DFT results

1. La2MgNiO6 (R-3): r2SCAN+U quadrupole coupling size (Mg) 1.07 MHz, highest NQR line (Mg) 0.320 MHz, field gradient Vzz (Ni) -0.32 ×10²¹ V/m², field gradient's asymmetry (Ni) 0.00, quadrupole coupling size (Ni) 1.26 MHz, highest NQR line (Ni) 0.631 MHz
2. Ru2ZnSi (Cmcm, orthorhombic): DFT (r2SCAN) quadrupole coupling size (Zn) 3.30 MHz, highest NQR line (Zn) 0.978 MHz, field gradient Vzz (Si) 1.95 ×10²¹ V/m², field gradient's asymmetry (Si) 0.37
3. Ba2Pd6GeB (R-3m, rhombohedral): DFT (r2SCAN) quadrupole coupling size (Pd) 110 MHz, highest NQR line (Pd) 32.5 MHz, field gradient Vzz (Ge) -11.9 ×10²¹ V/m², field gradient's asymmetry (Ge) 0.00, quadrupole coupling size (Ge) 56.6 MHz, highest NQR line (Ge) 9.43 MHz
4. SrEu2V2O8 (R-3m, rhombohedral): DFT (r2SCAN) quadrupole coupling size (Eu) 542 MHz, highest NQR line (Eu) 163 MHz, field gradient Vzz (V) -0.89 ×10²¹ V/m², field gradient's asymmetry (V) 0.00, quadrupole coupling size (V) 1.12 MHz, highest NQR line (V) 0.240 MHz
5. CuSe6Br2 (P-1, triclinic): r2SCAN+rVV10 quadrupole coupling size (Br) 180 MHz, highest NQR line (Br) 90.5 MHz
6. TlAg2MoCl6 (R-3, rhombohedral): r2SCAN+U+rVV10 quadrupole coupling size (Mo) 0.027 MHz, highest NQR line (Mo) 0.008 MHz, field gradient Vzz (Cl) 7.92 ×10²¹ V/m², field gradient's asymmetry (Cl) 0.18, quadrupole coupling size (Cl) 15.6 MHz, highest NQR line (Cl) 7.86 MHz
7. YAgOS (Pcca, orthorhombic): DFT (r2SCAN) quadrupole coupling size (O) 0.568 MHz, highest NQR line (O) 0.154 MHz, field gradient Vzz (S) 6.60 ×10²¹ V/m², field gradient's asymmetry (S) 0.76, quadrupole coupling size (S) 11.1 MHz, highest NQR line (S) 6.05 MHz
8. orthorhombic CaVO3 (Pnma): r2SCAN+U quadrupole coupling size (V) 5.04 MHz, highest NQR line (V) 0.966 MHz